DFT results

formula & symmetry & case & method & calculated electronic band gap [eV] \\
\hline
La4Ge2SSe & Cmmm, orthorhombic & external pressure of 2 GPa & hybrid DFT (HSE06) & 0.0 \\